First-principles data

SnCl2 (P21/c); r²SCAN+rVV10; density: 3.51 g/cm³; cohesive energy: 3.23 eV/atom [lab value: SnCl2 (Pnma): density 3.95 g/cm³ (given as specific gravity), cohesive energy 217 kcal/mol, or 3.14 eV per atom (298 K)]
arsenopyrite-type RuSbTe (P21/c); DFT-r2SCAN; density: 8.70 g/cm³; cohesive energy: 4.06 eV/atom [lab value: density 8.87 g/cm³ (arsenopyrite type, 298 K, X-ray density)]